| compound | symmetry | case | functional | result |
|---|---|---|---|---|
| Ni5SiO8 | No. 216 | - | r2SCAN+U | shear modulus μ 82 GPa; Young modulus 217 GPa |
| Zn2Co4MnZr | No. 166 | - | r2SCAN | maximum local magnetic moment 3.33 μB; volume magnetization μ_0M 0.00 T; absolute DOS spin polarization at E_F 0.00 %; energy by which FM order is favored over the best competing order -41 meV per magnetic atom |
| Pb4Hf3TiO12 | R3 | - | r2SCAN | net spin moment 0.00 μ_B/atom |
| VCrGaO4F | No. 12 | temperature: 300 | HSE06 | Γ_4ph/Γ_total of heat-carrying modes (300 K, BTE, HSE06) 3.6 %; phonon mean free path at 50% cumulative lattice thermal conductivity at 300 K (BTE, HSE06) 63.4 nm |